DFT results

formula; space group; theory; computed band gap [eV]
PbAgP; R3m; r²SCANh; 0.94